Calculated properties

## tetragonal (P42/nmc) ZrO2, clamped to the polar phase's (001) plane at -2% biaxial strain, in its own lowest orientation
r2SCAN+rVV10 results
remark: this method missed its lab check
energy relative to the polar orthorhombic Pca2_1 film: 18.0 meV per formula unit

## Ni2Al3 in P-3m1, Ni vacancy
PBEsol + dilute-defect thermodynamics with r2SCAN vibrations results
remark: the same calculation in r2SCAN missed its lab check on diffusion in compounds
log10 of the equilibrium defect concentration per lattice site at 400 °C in the stoichiometric crystal: -5.6
log10 of the equilibrium defect concentration per lattice site at 400 °C with 0.2 at.% excess Al: -4.6
log10 of the equilibrium defect concentration per lattice site at 400 °C with 0.2 at.% excess Ni: -7.0

## quartz (SiO2) in P3221, nitrogen–phosphorus defect pair (N_O–P_Si), charge -1, spin 1/2, about C1 symmetry, nucleus: Si with 4 O at 1.60 to 1.62 Å, 2.99 Å from the atom with the most spin
r2SCAN on HSE06 geometries results
remark: this charge is never the stable one; the isotropic part lacks core polarization
A_iso(²⁹Si): 9.91 MHz
silicon-29 dipolar hyperfine coupling constant (A∥ − A_iso)/2: 0.51 MHz

## gaseous RuH2(PF3)3, name: dihydridotris(trifluorophosphine)ruthenium
ωB97X-D3(BJ) results
shortest center-to-ligand Ru-H distance: 1.549 Å
largest Ru–H separation between centre and ligand: 1.647 Å
shortest center-to-ligand Ru-P distance: 2.201 Å
largest Ru–P separation between centre and ligand: 2.211 Å
H–Ru–H interatomic angle: 90 deg
θ_min(H–Ru–P): 79 deg

## amorphous 1:4:1 indium-gallium-zinc oxide, Ga atom (neighbours O at 1.85, 1.85, 1.89 and 1.89 Å; nearest metal Ga at 2.98 Å; 2.15 Å from the defect) at an O vacancy (charge +2; the missing O was bonded to 1 In and 2 Ga; nearest metals Ga at 1.7 Å, Ga at 2.1 Å, In at 2.8 Å, Zn at 3.0 Å and Ga at 3.4 Å)
LAK ΔSCF on r2SCAN geometries results
remark: not checked against measurements; a learned potential made the glass; without the cell's charged background, about 0.2 eV higher per unit of positive charge
core-electron binding energy shift ΔCEBE of Ga 2p from the Ga mean in the defect-free film: 0.71 eV

## SiCl4 on Si0.5Ge0.5(100) where every dimer has OH on its Si atom and H on its Ge atom, these alternating sides along the row, coverage 0.82 per nm², intact
r2SCAN+rVV10 results
remark: one random arrangement of the alloy
Q_Bader(adsorbate), net: 0.00 e
adsorption-induced vacuum level shift: -0.04 eV

## gaseous WOF4, name: tetrafluorooxotungsten
ωB97X-D3(BJ) results
zero-point energy: 0.353 eV
lowest normal-mode frequency (harmonic): 96 1/cm
highest ν_harm: 1126 1/cm

## adsorbed C2H2 on Al/Ir-terminated IrAl(110)
r2SCAN+rVV10//rev-vdW-DF2 results
remark: the same calculation in rev-vdW-DF2 missed its lab check
adsorption energy ΔE_ads (exothermic negative): -3.10 eV
ΔE_f [CH4(g)/H2(g) reference]: 1.81 eV

## AlN(0001) with every outermost Al singly capped (NH2:NH3 = 3:1), following NH2 → F ligand exchange at 3.0 nm⁻², reaction NH2(surface) + 1/2 F2(g) → F(surface) + 1/2 N2(g) + H2(g), 1.00 nm² cell
HSE06//r2SCAN+rVV10 results
remark: not checked against measurements; the polar slab has an unscreened field
mean reaction energy between zero coverage and this coverage: -3.48 eV

## wurtzite AlN alloyed with Zn and Hf at 8.33% and 8.33% of the cation sites, respectively, stress-free, one quasi-random Al40Zn4Hf4N48 cell
r²SCAN results
stiffened longitudinal acoustic velocity along c: 9.01 km/s

## a-Si3N4 with an areal density of 4.3 per nm² for NH2 and 4.3 per nm² for NH, inhibitor layer of HCOOH (bound by HCOOH + NH2* → CHO2* + NH3), 1.16 nm² cell
ωB97M-V//r2SCAN+rVV10 results
remark: r2SCAN+rVV10 missed its lab check on layers' densities and losses; one patch of a glass that a learned potential made; the slab has a lower form
saturated surface coverage, with filling stopped when sites run out or the energy gain per further molecule is more than 0.6 eV below that of the first: 4.3 molecules per nm²

## clean ruthenium (0001) surface, ordered monolayer of the phosphonic acid C10H6F17O3P (R-PO(OH)2 → RPO3* + H2, R = 1H,1H,2H,2H-perfluorodecyl), 2.65 molecules per nm², 1 per cell
r2SCAN+rVV10 on rev-vdW-DF2 geometries results
remark: this kind of calculation missed its lab check; such changes were mostly too negative
work function difference (coated minus uncoated): 0.76 eV